compound  method  remark  result
doubly H-occupied O vacancy in amorphous indium gallium oxide (In/Ga = 1/5)  HSE06  a learned potential made the glass; not checked against measurements; the RPA puts such levels lower in energy  standard deviation among sites of the thermodynamic charge transition level (+2/0) 0.21 eV; σ[ε(+2/0)] over sites, any downhill hops included for each charge state 0.24 eV
hydrogen interstitial defect in amorphous In-Mg-Zn oxide of metal composition In:Mg:Zn = 3:1:2  HSE06 (relaxed in HSE06)  a learned potential made the glass; not checked against measurements; the RPA puts such levels lower in energy  σ[ε(+1/-1)] over sites (q = -1: hydride only) 0.25 eV
Cl dopant at the O site of amorphous In-Ga-O with cation ratio In:Ga = 1:1  r²SCAN  a learned potential made the glass; not checked against measurements; some of its traps are shallow in r2SCAN, and may ionise in a larger cell  standard deviation among sites of the thermodynamic charge transition level (+1/-1) 0.30 eV
interstitial H in amorphous Sn-Zn oxide (Sn:Zn = 1:1)  HSE06  a learned potential made the glass; not checked against measurements; the RPA puts such levels lower in energy  σ[ε(+1/-1)] over sites (q = -1: hydride only) 0.18 eV
an O vacancy in amorphous In-Ga oxide (In:Ga = 2:1)  HISS  a learned potential made the glass; not checked against measurements; some of its traps are shallow in r2SCAN, and may ionise in a larger cell; leaves out sites that trap nothing; at some sites another trap is over 1 eV lower  standard deviation among sites of the thermodynamic charge transition level (+2/0) 0.42 eV; σ[ε(+2/0)] over sites, any downhill hops included for each charge state 0.37 eV